{"compound": "Al3Ru2", "space_group": "I4/mmm", "system": "Ag in solid solution, rich limits set by the pure elements or spontaneous vacancies, ignoring other compounds", "method": "optB86b-vdW on r²SCAN geometries", "remark": "the same calculation in r2SCAN missed its lab check; this route is in doubt", "equilibrium activation energy Q for diffusion via Ru vacancies in the Ru-rich limit, measured from its lowest-energy site [eV]": 5.40, "equilibrium activation energy for diffusion by the Al vacancy mechanism, relative to its most stable site (Ru-rich limit) [eV]": 2.66, "equilibrium activation energy for diffusion by the Ru vacancy mechanism, relative to its most stable site (Al-rich limit) [eV]": 3.68, "equilibrium activation energy Q for diffusion via Al vacancies in the Al-rich limit, measured from its lowest-energy site [eV]": 6.52}